Calculated properties

With r2SCAN, we obtain for orthorhombic Ca1 Pd1 Pt1 Sr1 in Amm2 a formation energy of -0.77 eV per atom.
With r²SCAN+U, we obtain for rhombohedral Fe1 O24 P6 Ti3 in R3 a volume of 13.6 Å³ per atom.